Crystal & Space group & Method & Result \\
\hline
MoNi₂ & P6/mmm & HISS & elastic Debye temperature 457.1 K \\
SrYCuSe₃ & Cmcm & PBEsol & hole mass (harmonic mean over directions) 0.403 m_e \\
Pt₂Co₃ & R3̄m & MS1 & density of states within about 0.2 eV of the Fermi level 0.787 states/eV per atom; spin polarisation near the Fermi level -55.55 %; largest spin moment on one atom 1.940 μB \\
Ta10MoW & C2/m & PET-MAD-S 1.6 (machine-learned potential) & transverse speed of sound in a polycrystal 1.722 km/s; elastic Debye temperature 221.4 K \\